{"formula": "tetragonal Fe13Ir3 intermetallic", "sg": "P4/mmm", "xc": "r²SCAN", "mean atomic volume [Å³/atom]": 12.5}
{"formula": "orthorhombic scandium cobalt germanide ScCoGe", "sg": "Pnma", "xc": "r²SCAN", "mean atomic volume [Å³/atom]": 15.4}